First-principles data

We ran r²SCAN on MnPdO4 (space group Cmmm, No. 65) and found that its ρ is 6.31 g/cm³, its energy relative to the most stable decomposition products is 36 meV/atom and its energy of cohesion is 4.31 eV per atom. When SrGa2S4 (strontium gallium sulfide) (space group Cccm, No. 66) is calculated with r²SCAN, the ρ is 3.53 g/cm³, the energy relative to the most stable decomposition products is 14 meV/atom and the energy of cohesion is 4.12 eV per atom. When Cd3Te2S (space group Cc) is calculated with r²SCAN, the ρ is 5.47 g/cm³, the energy relative to the most stable decomposition products is 20 meV/atom and the energy of cohesion is 2.41 eV per atom. When double perovskite Mn2FeSbO6 is calculated with r²SCAN+U, the ρ is 5.88 g/cm³ and the energy relative to the most stable decomposition products is 40 meV/atom. Measurements on Mn2FeSbO6 (ilmenite type, R-3) find a density of 5.63 g/cm³. We ran r²SCAN+rVV10 on CaZnS2 (space group Pmn21) and found that its ρ is 3.37 g/cm³, its energy relative to the most stable decomposition products is 137 meV/atom and its energy of cohesion is 4.11 eV per atom. We ran r²SCAN on CuInSnS4 (space group Imma, No. 74) and found that its ρ is 4.85 g/cm³, its energy relative to the most stable decomposition products is -17 meV/atom and its energy of cohesion is 3.63 eV per atom. Measurements on CuInSnS4 (cubic, Fd-3m) find a density of 4.906 g/cm³ (calculated from X-ray cell). When CsPrS2 (space group R-3m) is calculated with r²SCAN, the ρ is 4.38 g/cm³ and the energy relative to the most stable decomposition products is -149 meV/atom. We ran r²SCAN on Fe4Ni (space group Fmmm) and found that its ρ is 8.13 g/cm³, its energy relative to the most stable decomposition products is 36 meV/atom, its energy of cohesion is 4.68 eV per atom and its electronic DOS g(EF) is 0.77 per eV per atom. We ran r²SCAN+rVV10 on ordered CdTe0.8S0.2 (space group Imm2, No. 44) and found that its ρ is 5.66 g/cm³, its energy relative to the most stable decomposition products is 17 meV/atom and its energy of cohesion is 2.53 eV per atom. We ran r²SCAN+rVV10 on ZrCo3B2 (space group P6/mmm, No. 191) and found that its ρ is 7.95 g/cm³, its energy relative to the most stable decomposition products is 54 meV/atom, its energy of cohesion is 6.08 eV per atom and its electronic DOS g(EF) is 0.49 per eV per atom. When SrCoRuO5 (space group P21/c) is calculated with r²SCAN, the ρ is 5.58 g/cm³, the energy relative to the most stable decomposition products is 60 meV/atom and the energy of cohesion is 5.10 eV per atom. When AgAl2AsSe2 (space group I-4m2) is calculated with r²SCAN+rVV10, the ρ is 4.59 g/cm³, the energy relative to the most stable decomposition products is 37 meV/atom and the energy of cohesion is 3.84 eV per atom. We ran r²SCAN on CrTaO4 (chromium(III) tantalate) (space group I4_1md, No. 109) and found that its ρ is 7.56 g/cm³, its energy relative to the most stable decomposition products is -18 meV/atom and its energy of cohesion is 6.61 eV per atom. When baddeleyite-type niobium(V) oxynitride is calculated with r²SCAN, the ρ is 6.35 g/cm³, the energy relative to the most stable decomposition products is -68 meV/atom and the energy of cohesion is 6.68 eV per atom. When BaB6 (barium boride) (space group Pm-3m, No. 221) is calculated with r²SCAN, the ρ is 4.30 g/cm³, the energy relative to the most stable decomposition products is -484 meV/atom and the electronic DOS g(EF) is 0.02 per eV per atom. As measured, BaB6 (Pm-3m) has a density of 4.26 g/cm³ (CaB6 type). We ran r²SCAN+U on In3VO6 (space group R-3, No. 148) and found that its ρ is 6.58 g/cm³ and its energy relative to the most stable decomposition products is 31 meV/atom. When PuHg8 (space group I4/mmm, No. 139) is calculated with r²SCAN, the ρ is 13.61 g/cm³, the energy relative to the most stable decomposition products is -12 meV/atom, the energy of cohesion is 0.92 eV per atom and the electronic DOS g(EF) is 0.61 per eV per atom. When 1T-SnSe2 (space group P-3m1) is calculated with r²SCAN+rVV10, the ρ is 5.82 g/cm³, the energy relative to the most stable decomposition products is -67 meV/atom and the energy of cohesion is 3.40 eV per atom. As measured, SnSe2 (P-3m1) has a density of 6.01 g/cm³ (trigonal) and a cohesive energy of 3.03 eV per atom (heats of formation). We ran r²SCAN+U on Fe3CrV4O16 (space group C2, No. 5) and found that its ρ is 3.90 g/cm³ and its energy relative to the most stable decomposition products is 13 meV/atom. When Ba2YAgO4 (space group P4/mmm) is calculated with r²SCAN, the ρ is 5.51 g/cm³, the energy relative to the most stable decomposition products is 64 meV/atom and the energy of cohesion is 5.41 eV per atom. When Ti5Al2CN2 (space group R3m, No. 160) is calculated with r²SCAN, the ρ is 4.40 g/cm³, the energy relative to the most stable decomposition products is 3 meV/atom, the energy of cohesion is 6.02 eV per atom and the electronic DOS g(EF) is 0.46 per eV per atom. We ran r²SCAN on NaSr7Ru2O12 (space group R32, No. 155) and found that its ρ is 5.39 g/cm³, its energy relative to the most stable decomposition products is 8 meV/atom, its energy of cohesion is 5.24 eV per atom and its electronic DOS g(EF) is 0.20 per eV per atom. We ran r²SCAN+rVV10 on LiCa3Te4 (space group Pm-3m) and found that its ρ is 4.28 g/cm³, its energy relative to the most stable decomposition products is 125 meV/atom, its energy of cohesion is 3.83 eV per atom and its electronic DOS g(EF) is 0.53 per eV per atom. When Ba3GaGe3 (space group Imm2, No. 44) is calculated with r²SCAN, the ρ is 5.39 g/cm³, the energy relative to the most stable decomposition products is 12 meV/atom, the energy of cohesion is 3.61 eV per atom and the electronic DOS g(EF) is 0.38 per eV per atom. When SrBi2O6 (space group P-31m, No. 162) is calculated with r²SCAN, the ρ is 6.91 g/cm³, the energy relative to the most stable decomposition products is 22 meV/atom and the energy of cohesion is 4.06 eV per atom. When SrMg3GeN4 (space group Cm, No. 8) is calculated with r²SCAN, the ρ is 4.07 g/cm³, the energy relative to the most stable decomposition products is 66 meV/atom and the energy of cohesion is 4.16 eV per atom. When LiAg2In4 (space group P4/mmm, No. 123) is calculated with r²SCAN, the ρ is 7.50 g/cm³, the energy relative to the most stable decomposition products is 11 meV/atom, the energy of cohesion is 2.56 eV per atom and the electronic DOS g(EF) is 0.30 per eV per atom. We ran r²SCAN on HfZrO (space group Pmn2_1, No. 31) and found that its ρ is 10.17 g/cm³, its energy relative to the most stable decomposition products is 38 meV/atom, its energy of cohesion is 6.89 eV per atom and its electronic DOS g(EF) is 0.30 per eV per atom. When K2Nb5O9 (space group P4/mmm) is calculated with r²SCAN, the ρ is 5.52 g/cm³, the energy relative to the most stable decomposition products is 12 meV/atom, the energy of cohesion is 6.28 eV per atom and the electronic DOS g(EF) is 0.23 per eV per atom. We ran r²SCAN+U on Na4Fe(P3O9)2·2H2O (space group P-1) and found that its ρ is 2.46 g/cm³ and its energy relative to the most stable decomposition products is 25 meV/atom. When ScTi (space group Pbcm, No. 57) is calculated with r²SCAN, the ρ is 3.59 g/cm³, the energy relative to the most stable decomposition products is 46 meV/atom, the energy of cohesion is 4.31 eV per atom and the electronic DOS g(EF) is 0.27 per eV per atom. We ran r²SCAN on ScTcGe (space group P-62m) and found that its ρ is 7.24 g/cm³, its energy relative to the most stable decomposition products is -16 meV/atom, its energy of cohesion is 5.38 eV per atom and its electronic DOS g(EF) is 0.65 per eV per atom.